Simulation summary

Within DFT (r2SCAN), orthorhombic Al4PtRhY2 (space group Amm2, #38) is found to have a D(E_F) with spin-orbit interaction of 0.56 per eV per atom and a SOC-corrected cohesive energy of 5.09 eV per atom. Within DFT (r2SCAN), tetragonal Fr2AsOF5 (space group I4mm, #107) is found to have a m_e* (DOS) of 0.67 mₑ, a 300 K effective density of conduction-band states N_C of 1.4e+19 cm^-3, an energy offset of the second conduction band from the first of 2.83 eV, a m_h* of 3.5 mₑ, a valence-band density-of-states effective mass of 11 mₑ and a VB effective density of states at 300 K of 8.7e+20 cm^-3.